DFT results

Crystal	Symmetry	Theory	Remark	Net moment [μB per atom]
tetragonal Ag2 Hg1 Se4 Si1	I-4, no. 82	r2SCAN+rVV10	-	0.00
cubic Al5 La3 O12	Ia-3d, no. 230	HSE06	-	0.00
NiP2	Pbca	r²SCAN	-	0.00
triclinic Gd15 Na1 O48 P1 Ti15	P1, no. 1	r2SCAN+U	-	1.12
BeGa2SiAs4	I-4	HSE06	-	0.00
tetragonal Al1 La4 Te3	I4/mmm, no. 139	r²SCAN	-	0.00
orthorhombic Ba4 Hf4 O13	Immm, no. 71	r²SCAN	-	0.00
Sc2In2C	P-3m1	r2SCAN+rVV10	-	0.00
cubic As1 Re1	P2_13, no. 198	r²SCAN	-	0.00
triclinic Ca16 Cu31 La1 O64	P-1, no. 2	r2SCAN+U	-	0.00
monoclinic Ag2 Ir5 Mg1	P2/m, no. 10	r²SCAN	-	0.00
rhombohedral Bi1 In1 Na2 Te4	R-3m, no. 166	r2SCAN+rVV10	-	0.00
orthorhombic Cd31 Nb1 Se8 Te24	Cmm2, no. 35	r2SCAN+rVV10	the magnetic order is undecided	0.05
trigonal N1 Sc10 Sn6	P-31m, no. 162	r²SCAN	-	0.00
rhombohedral Ba3 K2 O4	R-3m, no. 166	r²SCAN	-	0.00
monoclinic C2 Nb2 V1	C2/m, no. 12	r²SCAN	-	0.00